DFT results

## dried a-SiO₂ substrate with strained Si exposed at the surface and free OH at 1.4 groups/nm², bis(ethylbenzene)molybdenum adsorbed, 1.45 nm² surface unit cell
transition-state theory on HSE06-D3(BJ)//r2SCAN+rVV10 results
remark: not checked against measurements; one patch of a glass that a learned potential made; the slab has a lower form
Ea(molecular desorption, 250 °C) in the Arrhenius rate law: 0.96 eV
log10 of the molecular desorption rate constant in s⁻¹ at 150 °C: 7.5
log10 of the molecular desorption rate constant in s⁻¹ at 250 °C: 9.7
log10 of the molecular desorption rate constant in s⁻¹ at 350 °C: 11.2
log10 of the molecular desorption rate constant in s⁻¹ at 450 °C: 12.3

## W (110), bare, reaction SiH3(NSi2H6) → SiH3* + NSi2H6* at a full inhibitor layer of butanethiol (bound by BuSH → C4H9S* + ½ H2; 6.1 per nm²), less one molecule per cell,, 1.48 nm² surface unit cell
rev-vdW-DF2//r2SCAN+rVV10 results
remark: not checked against measurements; other bonds change too; the inhibitors move aside, over an unknown barrier; the reference layer relaxed to a lower form; the top may be a constrained point on the way into the layer
ETS relative to the separated reactants: 0.50 eV
ΔETS = ETS(with inhibitor) − ETS(without inhibitor), best site on each surface: 5.94 eV

## wurtzite-structure (B4) CoO(0001) with 5.7 bridging OH per nm², standing in for the native oxide of cobalt, H2O adsorbed on a full inhibitor layer of 3-hexyne (bound by hexyne + H* → C6H11*; 2.8 per nm²), 1.40 nm² surface unit cell
r2SCAN+rVV10 results
remark: includes a rearrangement of the surface
shortest adsorbate–surface O–Co distance (O of the adsorbate, Co of the surface): 2.03 Å
shortest adsorbate–surface H–O distance (H of the adsorbate, O of the surface): 1.63 Å
shortest adsorbate–surface O–H distance (O of the adsorbate, H of the surface): 2.22 Å
max. Δd/d0 of the molecule's O-H bonds on adsorption: 4 %
net Bader charge of the adsorbed molecule: 0.00 e

## (110)-oriented Mo with a (2×1) superstructure of O in threefold hollows (one O per two surface Mo atoms), MoO2Cl2 adsorbed on a full inhibitor layer of (dimethylamino)trimethylsilane (bound by SiMe3(NMe2) → SiC3H9* + C2H6N*; 1.1 per nm²), less one molecule per cell,, 1.82 nm² surface unit cell
rev-vdW-DF2//r2SCAN+rVV10 results
remark: not checked against measurements
energy of molecular adsorption, with negative values meaning bound: -2.23 eV

## amorphous Si₃N₄ with 4.3×10¹⁴ cm⁻² NH₂ and 4.3×10¹⁴ cm⁻² NH, Mo(CO)6 adsorbed on a full inhibitor layer of octylphosphonic acid (bound by OctPO3H2 + NH2* → PC8H18O3* + NH3; 4.3 per nm²), less one molecule per cell,, cell footprint 1.16 nm², gas pressure set to 10 Pa
transition-state theory on ωB97M-V//r2SCAN+rVV10 results
remark: not checked against measurements; one patch of a glass that a learned potential made; the reference layer relaxed to a lower form; the slab has a lower form; with estimated vibrations
log10 of the equilibrium fractional coverage by the intact molecule at 250 °C, ignoring reactions: -8.2

## uncovered cubic TaN(100) in a distorted form, (cyclopentadienyl)trimethoxohafnium adsorbed, 1.54 nm² surface unit cell
transition-state theory on optB88-vdW//r2SCAN+rVV10 results
remark: not checked against measurements; a structure isn't fully relaxed; its electronic state is in doubt; the ideal slab's distortion is peculiar to this cell
Ea(molecular desorption, 250 °C) in the Arrhenius rate law: 4.07 eV
log10 of the molecular desorption rate constant in s⁻¹ at 150 °C: -24.9
log10 of the molecular desorption rate constant in s⁻¹ at 250 °C: -15.7
log10 of the molecular desorption rate constant in s⁻¹ at 350 °C: -9.4
log10 of the molecular desorption rate constant in s⁻¹ at 450 °C: -4.9

## Cu (111), bare, reaction Ru(EtCp)2 → C14H17Ru* + H* (by C-H scission; Ru(EtCp)2 = bis(ethylcyclopentadienyl)ruthenium) at a full inhibitor layer of imidazole (bound by imidazole → C3H3N2* + ½ H2; 6.1 per nm²), less one molecule per cell,, cell footprint 1.48 nm², gas pressure set to 10 Pa
transition-state theory on rev-vdW-DF2//r2SCAN+rVV10 results
remark: not checked against measurements; assumes that the H is carried off; with estimated vibrations
lg(r_net / s⁻¹) per site, competing pathways excluded, T = 150 °C: -18.9
lg(r_net / s⁻¹) per site, competing pathways excluded, T = 250 °C: -15.4
lg(r_net / s⁻¹) per site, competing pathways excluded, T = 350 °C: -13.0

## Ru (0001), bare, H2O adsorbed on a full inhibitor layer of pivalic acid (bound by tBuCOOH → C5H9O2* + ½ H2; 3.8 per nm²), cell footprint 1.57 nm², gas pressure set to 10 Pa
transition-state theory on rev-vdW-DF2//r2SCAN+rVV10 results
remark: r2SCAN+rVV10 missed its lab check on layers' densities and losses
log10 of the equilibrium fractional coverage by the intact molecule at 250 °C, ignoring reactions: -4.3